We ran r²SCAN+rVV10 on tetragonal Au$_2$F$_6$O$_2$ (I4$_1$/a) and found that its formation energy is -0.89 eV/atom.
When SrHfF6 (Fm-3m) is calculated with r2SCAN, the formation energy is -4.13 eV/atom.
We ran r2SCAN on Sr2Y2O5 (P21/m) and found that its formation energy is -3.44 eV/atom.
When monoclinic F$_2$Ge$_2$S$_3$ (P2$_1$/c) is calculated with r2SCAN, the formation energy is -1.17 eV/atom.